{"formula": "InAl₃P₃Sb", "sg": "Pmm2, #25", "case": "(001) in-plane biaxial strain of -3%", "xc": "HSE", "atomic volume [Å3/atom]": 23.0}
{"formula": "3R-MoS₂", "xc": "DSH", "theoretical lowest direct band-gap energy E_dir [eV]": 2.167}
{"formula": "La₂Pt₄ZnAg₃", "sg": "C222, #21", "case": "(100) in-plane biaxial strain of -1%", "xc": "rev-vdW-DF2", "average DOS within approximately ±0.2 eV of the Fermi level [states/eV per atom]": 0.387}
{"formula": "NaCaCdP", "sg": "F-43m, #216", "xc": "GGA-PBEsol", "formation energy [eV per atom]": -0.40}
{"formula": "Ga₃Al₂AsSb₄", "sg": "R3m, #160", "xc": "PET-OMAD-S (machine-learned potential)", "atomic volume [Å3/atom]": 27.6}
{"formula": "SrPt₃P", "sg": "I4mm, #107", "xc": "r²SCAN", "ρ(300 K) [μΩ cm]": 96.9}
{"formula": "HfTi₅Fe₄Ni₂", "sg": "I4/mmm, #139", "xc": "r2SCAN+rVV10", "atomic volume [Å3/atom]": 13.2}
{"formula": "ordered Sn₀.₂₅Si₀.₇₅", "sg": "P-4m2, #115", "case": "at p = 1 GPa", "xc": "HSE12", "theoretical lowest direct band-gap energy E_dir [eV]": 1.232}
{"formula": "LaSc2Ga3", "sg": "P4/mmm", "case": "+1.6% biaxial strain in the (001) plane", "xc": "HSE", "softest optical mode frequency at q = 0 (negative if unstable) [cm⁻¹]": 74.20}
{"formula": "Ba₂AgCuTe₂F₂", "sg": "P-4m2, #115", "xc": "LDA", "theoretical lowest direct band-gap energy E_dir [eV]": 1.210}
{"formula": "Zn₂Hg₂SSeTe₂", "sg": "Fmm2, #42", "xc": "vdW-DF3-opt1", "ΔH_mix relative to Hg₄SSeTe₂ (I-42m) and Zn₄SSeTe₂ (I-42m) [meV per atom]": 12.83}
{"formula": "HfNi₂Cu", "sg": "P4/mmm, #123", "xc": "MACE-MPA-0 (machine-learned potential)", "formation energy [eV per atom]": -0.31}